First-principles data

Ru(0001) surface with a monolayer of hydrogen adsorbed at fcc hollow sites, S atom (in a molecule with no bond to the surface; bonded to H and C) of intact adsorbed PhSH, surface coverage 0.99 nm⁻²
functional: r²SCAN ΔSCF on r²SCAN+rVV10 geometries
remark: not checked against measurements
initial-state part of the S 2p3/2 shift (relative to S bonded to H and C in gaseous PhSH, after adding the adsorbate-free surface's work function): 0.77 eV